Calculated properties

Cu3SbS3 (P212121) by r2SCAN+rVV10 → theoretical energy gap 1.15 eV; vs observed: Cu3SbS3 (I-43m): band gap = 1.0 eV (approximate)